r2SCAN+rVV10 gives a surface Ni atom (bonded to 5 Si, and to Al of the adsorbate; 0.1 Å below the adsorbate-free surface's top heavy atom) beside reacted AlMe2Cl (split into CH3AlCl (on Ni and Si) and CH3 (on Si)) on pristine NiSi(010) in the Pnma setting with b as the smallest lattice parameter (adsorbed at an areal density of 0.89/nm²) (remark: the thin slab distorts; the surface is metastable, as it has a lower form; other products may be lower) a shortest bond length Ni-Si of 2.27 Å, a longest bond length Ni-Si of 2.53 Å and a bond length Ni-Al (to the adsorbate) of 2.39 Å.